r²SCAN-D4/SMD//B3LYP-D4 with 12 explicit outer waters run on reaction of [Ru(H2O)6]²⁺ with C3H3N2⁻ in water to give [Ru(C3H4N2)(OH)(H2O)4]⁺ and H2O, ligand, in any protonation state: pyrazole (remark: the same calculation in ωB97M-V/SMD missed its lab check; the method's mean absolute error on like measurements is 1.9 log units; a structure keeps a stray imaginary mode) finished: log10 K_assoc at T = 25 °C = 17.4
LAK on r²SCAN geometries run on amorphous In-Ga-Zn-O (In:Ga:Zn = 3:1:2), O atom (bonded to 3 In and 1 Ga at 1.88 to 2.28 Å), quenched, defect-free, sample ID 1 (remark: such values missed their lab check; a learned potential made the glass) finished: ¹⁷O quadrupole coupling C_Q (eQV_zz/h) = -2.85 MHz
r2SCAN run on water molecule taken up intact or as two OH groups by an amorphous oxide of indium, gallium and zinc in the atomic ratio 2:3:1, at a site beside a void where it rests at charge 0 as two hydroxyls, with O bonded to Ga at 1.92 Å, In at 2.26 Å, and O bonded to Ga at 1.85 Å, In at 2.28 Å (remark: a learned potential made the glass; not checked against measurements, and a related check on crystals missed; one site in one model) finished: energy change on splitting the molecule into two hydroxyl groups = -1.05 eV
r²SCAN+rVV10 run on Si(100)-(2×1), with one F on each dimer atom, etch step (*Ge)SiF3 + F2(g) → *GeF + SiF4(g) (F2 breaking the last Si-Ge back bond; once the site has reacted with 2 F2; Ge in place of two of the site's Si neighbours), 1.18 nm² cell finished: product-state length of the new Ge-F bond = 1.78 Å